HfPt$_2$S$_6$ in R$\bar{3}$ by optB86b-vdW => harmonic mean of the directional hole effective masses 1.226 m_e
HgCd2S2Se in Imm2 by MS-PBEl => harmonic mean of the directional hole effective masses 0.181 m_e
B4PAsSb2 in Amm2 by PBEsol => harmonic mean of the directional hole effective masses 0.232 m_e, isotropic shear modulus μ (Hill approximation) 106.0 GPa, VRH-averaged elastic modulus E 248.3 GPa, Voigt-Reuss-Hill Poisson ratio ν$_{VRH}$ 0.171, empirical-model Hv 16.01 GPa
ZnSc$_2$SeS$_3$ in Cm by PBEsol => harmonic mean of the directional hole effective masses 2.081 m_e, isotropic shear modulus μ (Hill approximation) 8.63 GPa, VRH-averaged elastic modulus E 23.50 GPa, Voigt-Reuss-Hill Poisson ratio ν$_{VRH}$ 0.362, v$_L$ (polycrystal) 3.562 km/s
BaMgAsH in P3m1 by optB88-vdW => harmonic mean of the directional hole effective masses 0.536 m_e
Sb2S2Te in R3m by MGGAC (remark: doubtful) => harmonic mean of the directional hole effective masses 1.302 m_e
ordered Cs$_{0.5}$Rb$_{0.5}$TlHgS$_2$ in P2 by r2SCAN+rVV10 (remark: doubtful: it relaxed to a cell whose proportions differ from the given one's by over 8%) => harmonic mean of the directional hole effective masses 1.049 m_e
MgZrIrIn in F$\bar{4}$3m by PBEsol => harmonic mean of the directional hole effective masses 0.560 m_e, isotropic shear modulus μ (Hill approximation) 52.52 GPa, VRH-averaged elastic modulus E 140.2 GPa, stiffness matrix element C11 168.7 GPa, stiffness matrix element C12 128.1 GPa